{"formula": "amorphous gallium zinc oxide with an atomic Ga:Zn ratio of 1:5", "case": "Zn atom (bonded to 4 O at 1.90 to 1.98 Å), non-defective cell, melt-quench realization 6", "xc": "HSE06 on r2SCAN geometries", "remark": "such values missed their lab check; a learned potential made the glass", "⁶⁷Zn C_Q [MHz]": -18.4}
{"formula": "amorphous gallium zinc oxide with an atomic Ga:Zn ratio of 1:1", "case": "Zn atom (bonded to 4 O; 3.70 Å from the defect) at an O vacancy (charge 0; the missing O was bonded to 2 Ga and 1 Zn; nearest metals Zn at 1.5 Å, Ga at 1.6 Å, Ga at 2.5 Å, Zn at 3.0 Å and Ga at 3.3 Å)", "xc": "LAK on r2SCAN geometries", "remark": "such values missed their lab check; a learned potential made the glass", "⁶⁷Zn C_Q [MHz]": 19.5}
{"formula": "amorphous indium zinc oxide with an atomic In:Zn ratio of 1:5", "case": "Zn atom (bonded to 4 O; 3.86 Å from the defect) at interstitial H (charge -1; as a hydroxyl; nearest metals Zn at 2.4 Å, Zn at 2.5 Å, Zn at 2.7 Å, Zn at 2.8 Å and In at 2.8 Å)", "xc": "r2SCAN meta-GGA", "remark": "such values missed their lab check; a learned potential made the glass; it may ionize in a larger cell; metals trap two of the electrons, and in HSE06 such forms are almost never as stable as charge +1; includes a lasting rearrangement of the glass", "⁶⁷Zn C_Q [MHz]": 18.9, "η_Q": 0.34}
{"formula": "amorphous indium zinc oxide with an atomic In:Zn ratio of 1:2", "case": "Zn atom (bonded to 4 O at 1.98 to 2.06 Å), non-defective cell, melt-quench realization 6", "xc": "HSE06 on r2SCAN geometries", "remark": "such values missed their lab check; a learned potential made the glass", "⁶⁷Zn C_Q [MHz]": 16.0}
{"formula": "In-Ga-Zn oxide (amorphous, 1:3:2 metal atomic ratio)", "case": "Zn atom (bonded to 4 O; 2.63 Å from the defect) at an O vacancy holding two H (charge 0; as two H on metals; the missing O was bonded to 1 Ga and 3 Zn; nearest metals Zn at 1.7 Å, Zn at 2.0 Å, Ga at 2.3 Å, Zn at 2.9 Å and Ga at 3.2 Å)", "xc": "r2SCAN meta-GGA", "remark": "such values missed their lab check; a learned potential made the glass", "⁶⁷Zn C_Q [MHz]": 23.5, "η_Q": 0.54}
{"formula": "amorphous In-Ga-Zn oxide (In:Ga:Zn = 1:3:6)", "case": "Zn atom (bonded to 4 O; 2.65 Å from the defect) at interstitial H (charge +1; as a hydroxyl; nearest metals Zn at 2.3 Å, Zn at 2.4 Å, Ga at 2.5 Å, Zn at 2.6 Å and Ga at 2.7 Å)", "xc": "HSE06 on r2SCAN geometries", "remark": "such values missed their lab check; a learned potential made the glass", "⁶⁷Zn C_Q [MHz]": 28.6}
{"formula": "amorphous indium zinc oxide with an atomic In:Zn ratio of 2:1", "case": "Zn atom (bonded to 4 O at 1.91 to 2.14 Å), non-defective cell, melt-quench realization 8", "xc": "r2SCAN meta-GGA", "remark": "such values missed their lab check; a learned potential made the glass", "⁶⁷Zn C_Q [MHz]": 22.9, "η_Q": 0.82}
{"formula": "amorphous Ga-Zn oxide (Ga:Zn = 5:1)", "case": "Zn atom (bonded to 5 O; 3.19 Å from the defect) at an O vacancy with one H 2.9 Å away (charge -1; as H on metal; the missing O was bonded to 3 Ga; the metals nearest to the vacant site are Ga at 1.6 Å, Ga at 1.6 Å, Ga at 2.1 Å, Ga at 3.4 Å and Ga at 3.4 Å)", "xc": "LAK on r2SCAN geometries", "remark": "such values missed their lab check; a learned potential made the glass; metals trap two of the electrons", "⁶⁷Zn C_Q [MHz]": 17.7}